Calculated properties

r2SCAN+rVV10 predicts that the (0001) sodium hexachlorostannate surface in R3̄, rhombohedral (against: GaAs) has an ionisation energy by the slab's functional of 8.35 eV and an electron affinity by the slab's functional of 4.72 eV.
the study of adsorption in HSE06+D4 (starting from r2SCAN's structures) gives the (010) M'-type thulium tantalate surface an adsorption energy of OH by HSE06+D4 of 2.12 eV.